## tetragonal Ba-Zn-Ga-Al compound BaZnGa2Al in I-4m2, No. 119
PET-MAD-S 1.6 (machine-learned potential) results
GH: 37.39 GPa
VRH Young's modulus: 90.17 GPa
c11: 101.2 GPa
c12: 19.43 GPa
c13: 34.84 GPa
c33: 79.44 GPa

## tetragonal SnSi5 (tin silicide) in I-4m2, No. 119
PET-OMAD-S (machine-learned potential) results
GH: 37.93 GPa
VRH Young's modulus: 97.63 GPa
c11: 136.5 GPa
c12: 37.92 GPa
c13: 56.91 GPa
c33: 111.6 GPa

## rhombohedral Ga7P2As3Sb2 in R3m, No. 160
GFN1-xTB (tight binding) results
GH: 26.42 GPa
VRH Young's modulus: 68.97 GPa
c11: 96.47 GPa
c12: 43.94 GPa
c13: 33.85 GPa
c33: 115.8 GPa

## orthorhombic Ge3TiO8 in Pmmm, No. 47
PET-OMAD-S (machine-learned potential) results
GH: 116.8 GPa
VRH Young's modulus: 298.2 GPa
Poisson's ratio from the Hill-averaged bulk and shear moduli: 0.276
longitudinal sound velocity vl (polycrystalline): 8.188 km/s
isotropic aggregate VS: 4.553 km/s
ΘD (elastic): 708.6 K

## tetragonal ordered Cd0.5Zn0.5O in P-4m2, No. 115
PET-OMAD-S (machine-learned potential) results
GH: 26.31 GPa
VRH Young's modulus: 73.61 GPa
c11: 168.3 GPa
c12: 78.90 GPa
c13: 113.7 GPa
c33: 147.8 GPa

## In2GaAlO6 in P-6m2
PET-OMAD-S (machine-learned potential) results
GH: 81.90 GPa
VRH Young's modulus: 214.0 GPa
c11: 283.1 GPa
c12: 148.8 GPa
c13: 126.4 GPa
c33: 288.1 GPa

## orthorhombic Ir-Rh-Co compound IrRh5Co4 in Cmmm, No. 65
PET-OMat-S (machine-learned potential) results
remark: not the ground state
GH: 123.3 GPa
VRH Young's modulus: 289.3 GPa
maximum zone-centre phonon frequency ω_max of the modelled cell: 241.1 cm⁻¹
Rh3Co2–Ir3Co2 mixing energy (I4/mmm endmembers as reference): 0.461 meV per atom
Poisson's ratio from the Hill-averaged bulk and shear moduli: 0.173
longitudinal sound velocity vl (polycrystalline): 5.056 km/s

## tetragonal Ca-Lu-Ru compound CaLu2Ru in P4/mmm, No. 123
PET-OMat-S (machine-learned potential) results
GH: 25.91 GPa
VRH Young's modulus: 65.96 GPa
c11: 130.3 GPa
c12: 19.38 GPa
c13: 25.11 GPa
c33: 59.95 GPa

## tetragonal Sc2TaNbGe2 (scandium tantalum niobium germanide) in P-4m2, No. 115
MACE-MPA-0 (machine-learned potential) results
remark: doubtful: the cell is unstable against strain in DFT
GH: 32.23 GPa
VRH Young's modulus: 88.57 GPa
c11: 159.0 GPa
c12: 157.9 GPa
c13: 57.09 GPa
c33: 199.2 GPa

## tetragonal Zn-Sc-Ru compound ZnSc3Ru2 in P4/mmm, No. 123
PET-OMat-S (machine-learned potential) results
GH: 45.90 GPa
VRH Young's modulus: 119.7 GPa
c11: 187.8 GPa
c12: 73.45 GPa
c13: 63.98 GPa
c33: 147.1 GPa

## trigonal Cd2SnS3 (cadmium tin sulfide) in P-3m1, No. 164
PET-OMAD-S (machine-learned potential) results
GH: 28.62 GPa
VRH Young's modulus: 75.59 GPa
c11: 109.3 GPa
c12: 50.99 GPa
c13: 54.17 GPa
c33: 95.35 GPa

## tetragonal Sc2AsN in P4/mmm, No. 123
PET-OMat-S (machine-learned potential) results
GH: 73.42 GPa
VRH Young's modulus: 179.7 GPa
c11: 205.4 GPa
c12: 72.27 GPa
c13: 44.24 GPa
c33: 242.0 GPa

## tetragonal Si3Ge2Sn in I-4m2, No. 119
PBEsol results
GH: 45.24 GPa
VRH Young's modulus: 112.7 GPa
c11: 137.9 GPa
c12: 34.82 GPa
c13: 50.13 GPa
c33: 119.0 GPa

## trigonal ordered InP0.75As0.25 in P3m1, No. 156
PBEsol results
GH: 30.19 GPa
VRH Young's modulus: 78.22 GPa
c11: 107.5 GPa
c12: 46.81 GPa
c13: 35.09 GPa

## monoclinic K3NaN4Br2 in Cm, No. 8
PET-MAD-S 1.6 (machine-learned potential) results
GH: 10.49 GPa
VRH Young's modulus: 26.06 GPa
Poisson's ratio from the Hill-averaged bulk and shear moduli: 0.242
longitudinal sound velocity vl (polycrystalline): 3.533 km/s
isotropic aggregate VS: 2.060 km/s
ΘD (elastic): 236.1 K

## HfAuGa in F-43m
PET-OMat-S (machine-learned potential) results
GH: 49.08 GPa
VRH Young's modulus: 130.0 GPa
c11: 169.5 GPa
c12: 100.5 GPa
c44: 62.13 GPa
Poisson's ratio from the Hill-averaged bulk and shear moduli: 0.325